DFT results

Formula	Space group	System	Method	Remark	Result
Cr₂CoGe	P4/mmm, tetragonal	-	PBEsol+DMFT	-	largest lasting moment of a d shell in the paramagnet 0.323 μB; largest instantaneous moment of a d shell 1.972 μB; mass enhancement of the quasiparticles 1.434
Fe₄Co₃	I4/mmm, tetragonal	P = 12 GPa	PBEsol+DMFT	-	largest lasting moment of a d shell in the paramagnet 2.095 μB; largest instantaneous moment of a d shell 2.487 μB
CoPd₅	Cmmm, orthorhombic	P = 2.5 GPa	PBEsol+DMFT	-	largest lasting moment of a d shell in the paramagnet 1.919 μB; largest instantaneous moment of a d shell 2.007 μB
VSi	P213	-	PBEsol+DMFT	-	largest lasting moment of a d shell in the paramagnet 0.149 μB; largest instantaneous moment of a d shell 1.869 μB; mass enhancement of the quasiparticles 1.246
WTi2O6	C2	-	PBEsol+DMFT	-	largest lasting moment of a d shell in the paramagnet 0.145 μB; largest instantaneous moment of a d shell 1.251 μB; mass enhancement of the quasiparticles 1.093
NbRu₄Al₃	Cmmm, orthorhombic	biaxial ε_∥ = -1.6%, (100) plane	PBEsol+DMFT	-	largest lasting moment of a d shell in the paramagnet 0.000 μB; largest instantaneous moment of a d shell 1.664 μB; mass enhancement of the quasiparticles 1.124
C11b Cr₂Al	I4/mmm, tetragonal	P = 4 GPa	PBEsol+DMFT	-	largest lasting moment of a d shell in the paramagnet 0.263 μB; largest instantaneous moment of a d shell 1.937 μB; mass enhancement of the quasiparticles 1.316
Nb3Ag	Pm-3n	-	PBEsol+DMFT	-	largest lasting moment of a d shell in the paramagnet 0.208 μB; largest instantaneous moment of a d shell 1.766 μB; mass enhancement of the quasiparticles 1.182
MnFe2Pt2Ni5	P4/mmm	-1% uniaxial strain along [100]	PBEsol+DMFT	-	largest lasting moment of a d shell in the paramagnet 3.281 μB; largest instantaneous moment of a d shell 3.495 μB
Fe4Ni2GaGe	P-4m2	-	PBEsol+DMFT	-	largest lasting moment of a d shell in the paramagnet 2.439 μB; largest instantaneous moment of a d shell 2.678 μB
TiNi₇	P6̄m2, hexagonal	-	PBEsol+DMFT	-	largest lasting moment of a d shell in the paramagnet 0.259 μB; largest instantaneous moment of a d shell 1.615 μB; mass enhancement of the quasiparticles 1.813
Ti2Cu3	P4/nmm	+2.25% shear strain between [100] and [001]	PBEsol+DMFT	-	largest lasting moment of a d shell in the paramagnet 0.360 μB; largest instantaneous moment of a d shell 1.695 μB; mass enhancement of the quasiparticles 1.384
CaTaNbFe₃	I4/mmm, tetragonal	cell parameters taken from CaTaNbRu₃	PBEsol+DMFT	-	largest lasting moment of a d shell in the paramagnet 0.587 μB; largest instantaneous moment of a d shell 1.838 μB; mass enhancement of the quasiparticles 1.799
VMoN2	Pmm2	-	PBEsol+DMFT	-	largest lasting moment of a d shell in the paramagnet 0.098 μB; largest instantaneous moment of a d shell 1.690 μB; mass enhancement of the quasiparticles 1.183
Sr₂RuZnO₆	I4/m, tetragonal	-	PBEsol+DMFT	-	largest lasting moment of a d shell in the paramagnet 1.444 μB; largest instantaneous moment of a d shell 2.111 μB; mass enhancement of the quasiparticles 2.261
Y₂MnS₄	Fd3̄m, cubic	uniaxial strain ∥ [001]: +2%	PBEsol+DMFT	-	largest lasting moment of a d shell in the paramagnet 4.750 μB; largest instantaneous moment of a d shell 4.777 μB
Fe4CoGa5	P4/mmm	-	PBEsol+DMFT	-	largest lasting moment of a d shell in the paramagnet 0.719 μB; largest instantaneous moment of a d shell 1.818 μB; mass enhancement of the quasiparticles 1.807
MnPt7	R-3m	-	PBEsol+DMFT	-	largest lasting moment of a d shell in the paramagnet 4.160 μB; largest instantaneous moment of a d shell 4.240 μB
V₇Ru	I4/mmm, tetragonal	-	PBEsol+DMFT	-	largest lasting moment of a d shell in the paramagnet 0.337 μB; largest instantaneous moment of a d shell 1.914 μB; mass enhancement of the quasiparticles 1.285
Pb₃Fe₂O₄Cl₂	I4/mmm, tetragonal	-	PBEsol+DMFT	-	largest lasting moment of a d shell in the paramagnet 3.816 μB; largest instantaneous moment of a d shell 3.856 μB
VW₂AlC₂	P6₃/mmc, hexagonal	-	PBEsol+DMFT	-	largest lasting moment of a d shell in the paramagnet 0.207 μB; largest instantaneous moment of a d shell 1.749 μB; mass enhancement of the quasiparticles 1.109
FePtAl	P6₃/mmc, hexagonal	-	PBEsol+DMFT	-	largest lasting moment of a d shell in the paramagnet 2.448 μB; largest instantaneous moment of a d shell 2.686 μB
Ca₂CrO₃Br	P4/nmm, tetragonal	-	PBEsol+DMFT	not the ground state	largest lasting moment of a d shell in the paramagnet 2.853 μB; largest instantaneous moment of a d shell 3.007 μB
NiZn₂In	P6₃/mmc, hexagonal	cell parameters taken from NiZn₂Al	PBEsol+DMFT	-	largest lasting moment of a d shell in the paramagnet 0.000 μB; largest instantaneous moment of a d shell 0.859 μB; mass enhancement of the quasiparticles 1.058
HfVMo₂N₂	Amm2, orthorhombic	-	PBEsol+DMFT	-	largest lasting moment of a d shell in the paramagnet 0.170 μB; largest instantaneous moment of a d shell 1.778 μB; mass enhancement of the quasiparticles 1.201
Cr₃Au₅	Cmmm, orthorhombic	P = 2 GPa	PBEsol+DMFT	not the ground state	largest lasting moment of a d shell in the paramagnet 4.406 μB; largest instantaneous moment of a d shell 4.479 μB
B2 VRu	Pm3̄m, cubic	P = 8 GPa	PBEsol+DMFT	-	largest lasting moment of a d shell in the paramagnet 0.412 μB; largest instantaneous moment of a d shell 1.874 μB; mass enhancement of the quasiparticles 1.357
TaNb	P4/mmm, tetragonal	-	PBEsol+DMFT	-	largest lasting moment of a d shell in the paramagnet 0.148 μB; largest instantaneous moment of a d shell 1.736 μB; mass enhancement of the quasiparticles 1.060
L10 FePt	P4/mmm	+1.5% shear strain between [110] and [001]	PBEsol+DMFT	-	largest lasting moment of a d shell in the paramagnet 2.662 μB; largest instantaneous moment of a d shell 2.866 μB
Mo₃Al₄	I4/mmm, tetragonal	cell parameters taken from Fe₃Al₄	PBEsol+DMFT	-	largest lasting moment of a d shell in the paramagnet 0.283 μB; largest instantaneous moment of a d shell 1.740 μB; mass enhancement of the quasiparticles 1.130
Co₂PtNi	P4/mmm, tetragonal	-	PBEsol+DMFT	-	largest lasting moment of a d shell in the paramagnet 1.194 μB; largest instantaneous moment of a d shell 1.748 μB; mass enhancement of the quasiparticles 2.894
VTe₃	Cmcm, orthorhombic	P = 1 GPa	PBEsol+DMFT	-	largest lasting moment of a d shell in the paramagnet 0.277 μB; largest instantaneous moment of a d shell 1.940 μB; mass enhancement of the quasiparticles 1.211